Task: estimate the r²SCAN result for an O atom (bonded to 1 Ga and 3 Zn; 2.66 Å from the defect) at an O vacancy (charge 0; the missing O was bonded to 2 In and 1 Zn; nearest metals Zn at 1.7 Å, In at 1.8 Å, In at 2.2 Å, Zn at 2.7 Å and Zn at 3.1 Å) in amorphous InGaZnO4 (remark: such values missed their lab check; a learned potential made the glass).
Answer: nuclear quadrupole coupling constant C_Q of ¹⁷O 1.82 MHz and asymmetry parameter of the nuclear quadrupole interaction 0.82